crystal & space group & functional & formation energy from the elements [eV per atom] \\
\hline
BeB2C2 & Pmmn & r2SCAN+rVV10 & -0.15 \\